Computed values

With transition-state theory on r²SCAN+rVV10, we obtain for MoO2Br2 adsorbed on a full inhibitor layer of acetic acid (bound by AcOH + OH* → C2H3O2* + H2O; 3.4 per nm²) on amorphous SiO₂ with 4.1 OH per 100 Å² of surface (1.45 nm² surface unit cell, gas-phase pressure of 10 Pa) (remark: not checked against measurements; one patch of a glass that a learned potential made; the slab has a lower form; with estimated vibrations) a common logarithm of the fraction of sites occupied by the intact molecule at equilibrium at 400 °C, disregarding reactions of -7.3. With transition-state theory on rev-vdW-DF2//r²SCAN+rVV10, we obtain for HfCl4 adsorbed on a full inhibitor layer of ethanol (bound by EtOH → C2H5O* + ½ H2; 5.4 per nm²), less one molecule per cell, on bare Co(0001) surface (1.47 nm² surface unit cell, gas-phase pressure of 10 Pa) (remark: not checked against measurements; it binds more strongly between the inhibitors; rates may be too high at low temperature; the reference layer relaxed to a lower form; with estimated vibrations) a common logarithm of the fraction of sites occupied by the intact molecule at equilibrium at 250 °C, disregarding reactions of -10.6. With transition-state theory on HSE06-D3(BJ)//r²SCAN+rVV10, we obtain for tetrakis(dimethylamido)hafnium adsorbed on a full inhibitor layer of ethanol (bound by EtOH + OH* → C2H5O* + H2O; 5.9 per nm²), less one molecule per cell, on amorphous HfO₂ with 6.7 OH per 100 Å² of surface (1.19 nm² surface unit cell, gas-phase pressure of 10 Pa) (remark: not checked against measurements; one patch of a glass that a learned potential made; with estimated vibrations) a common logarithm of the fraction of sites occupied by the intact molecule at equilibrium at 250 °C, disregarding reactions of -7.0. With transition-state theory on HSE06-D3(BJ)//r²SCAN+rVV10, we obtain for HfI4 adsorbed on amorphous Ta₂O₅ with 4.7 OH per 100 Å² of surface (1.27 nm² surface unit cell, gas-phase pressure of 10 Pa) (remark: not checked against measurements; includes a surface proton's move; one patch of a glass that a learned potential made; the slab has a lower form) a common logarithm of the fraction of sites occupied by the intact molecule at equilibrium at 250 °C, disregarding reactions of 0.0. With transition-state theory on r²SCAN+rVV10, we obtain for (1-ethyl-1,4-cyclohexadiene)(ethylbenzene)ruthenium adsorbed on a full inhibitor layer of ethanol (bound by EtOH → C2H5O* + ½ H2; 6.7 per nm²) on clean TiN(100) (1.78 nm² surface unit cell, gas-phase pressure of 10 Pa) (remark: not checked against measurements; its electronic state is in doubt; with estimated vibrations) a common logarithm of the fraction of sites occupied by the intact molecule at equilibrium at 250 °C, disregarding reactions of -10.0. With transition-state theory on rev-vdW-DF2//r²SCAN+rVV10, we obtain for Mo(CO)6 adsorbed on a full inhibitor layer of bis(dimethylamino)dimethylsilane (bound by SiMe2(NMe2)2 → SiC6H17N2* + ½ H2; 2.0 per nm²) on bare Mo(110) surface (1.54 nm² surface unit cell, gas-phase pressure of 10 Pa) (remark: not checked against measurements; with estimated vibrations) a common logarithm of the fraction of sites occupied by the intact molecule at equilibrium at 250 °C, disregarding reactions of -9.1. With transition-state theory on rev-vdW-DF2//r²SCAN+rVV10, we obtain for pentakis(dimethylamido)tantalum adsorbed on a full inhibitor layer of aniline (bound by aniline → C6H6N* + ½ H2; 1.9 per nm²), less one molecule per cell, on bare Ru(0001) surface (1.57 nm² surface unit cell, gas-phase pressure of 10 Pa) (remark: not checked against measurements; with estimated vibrations) a common logarithm of the fraction of sites occupied by the intact molecule at equilibrium at 250 °C, disregarding reactions of -6.3. With transition-state theory on rev-vdW-DF2//r²SCAN+rVV10, we obtain for SiH3Cl adsorbed on bare (100)-oriented Si surface reconstructed into a p(2×2) pattern of tilted dimers (1.18 nm² surface unit cell, gas-phase pressure of 10 Pa) (remark: this method missed its lab check on desorption) a common logarithm of the fraction of sites occupied by the intact molecule at equilibrium at 250 °C, disregarding reactions of -7.3. With transition-state theory on r²SCAN+rVV10, we obtain for bis(cyclopentadienyl)dimethylhafnium adsorbed on a full inhibitor layer of acetylacetone (enol) (bound by Hacac → C5H7O2* + ½ H2; 2.7 per nm²), less one molecule per cell, on bare W(110) surface (1.48 nm² surface unit cell, gas-phase pressure of 10 Pa) (remark: not checked against measurements; with estimated vibrations) a common logarithm of the fraction of sites occupied by the intact molecule at equilibrium at 250 °C, disregarding reactions of 0.0. With transition-state theory on optB88-vdW//r²SCAN+rVV10, we obtain for (cyclopentadienyl)tris(dimethylamido)hafnium adsorbed on a full inhibitor layer of 2,2,6,6-tetramethyl-3,5-heptanedione (enol) (bound by Hthd + NH2* → C11H19O2* + NH3; 1.7 per nm²) on amorphous Si₃N₄ with surface densities of 4.3 NH₂ and 4.3 NH per nm² (1.16 nm² surface unit cell, gas-phase pressure of 10 Pa) (remark: not checked against measurements; one patch of a glass that a learned potential made; the slab has a lower form; with estimated vibrations) a common logarithm of the fraction of sites occupied by the intact molecule at equilibrium at 250 °C, disregarding reactions of -6.3. Calculations on HfCl4 adsorbed on a full inhibitor layer of bis(dimethylamino)dimethylsilane (bound by SiMe2(NMe2)2 + H* → SiC4H12N* + C2H7N; 2.0 per nm²) on amorphous TiO₂ with 4.1 OH per 100 Å² of surface (1.46 nm² surface unit cell, gas-phase pressure of 10 Pa) with transition-state theory on rev-vdW-DF2//r²SCAN+rVV10 (remark: not checked against measurements; one patch of a glass that a learned potential made; with estimated vibrations) yield a common logarithm of the fraction of sites occupied by the intact molecule at equilibrium at 250 °C, disregarding reactions of -5.0. Calculations on tetrakis(dimethylamido)hafnium adsorbed on a full inhibitor layer of pivalic acid (bound by tBuCOOH → C5H9O2* + ½ H2; 3.4 per nm²) on bare Cu(111) surface (1.48 nm² surface unit cell, gas-phase pressure of 10 Pa) with transition-state theory on optB88-vdW//r²SCAN+rVV10 (remark: not checked against measurements; with estimated vibrations) yield a common logarithm of the fraction of sites occupied by the intact molecule at equilibrium at 250 °C, disregarding reactions of -8.4. Calculations on MoCl5 adsorbed on a full inhibitor layer of bis(dimethylamino)dimethylsilane (bound by SiMe2(NMe2)2 + H* → SiC4H12N* + C2H7N; 1.8 per nm²), less one molecule per cell, on amorphous Al2O3 with 7.2 OH per nm² (1.11 nm² cell, gas at 10 Pa) with transition-state theory on rev-vdW-DF2//r²SCAN+rVV10 (remark: not checked against measurements; one patch of a glass that a learned potential made; the slab has a lower form; with estimated vibrations) yield a common logarithm of the fraction of sites occupied by the intact molecule at equilibrium at 400 °C, disregarding reactions of -2.6. Calculations on MoCl5 adsorbed on a full inhibitor layer of aniline (bound by aniline → C6H6N* + H*; 2.7 per nm²) on NiSi(010) (bare, space group Pnma, shortest axis b) (1.13 nm² surface unit cell, gas-phase pressure of 10 Pa) with transition-state theory on optB88-vdW//r²SCAN+rVV10 (remark: not checked against measurements; the slab has a lower form; with estimated vibrations) yield a common logarithm of the fraction of sites occupied by the intact molecule at equilibrium at 400 °C, disregarding reactions of 0.0. Calculations on tetrakis(dimethylamido)hafnium adsorbed on amorphous Si₂N₂O slab bearing NH₂ (1.7 nm⁻²), OH (3.4 nm⁻²) and NH (3.4 nm⁻²) (1.18 nm² surface unit cell, gas-phase pressure of 10 Pa) with transition-state theory on optB88-vdW//r²SCAN+rVV10 (remark: not checked against measurements; crowded by its periodic images; one patch of a glass that a learned potential made; the adsorbed molecule has a nearly broken bond; the slab has a lower form) yield a common logarithm of the fraction of sites occupied by the intact molecule at equilibrium at 250 °C, disregarding reactions of -7.7.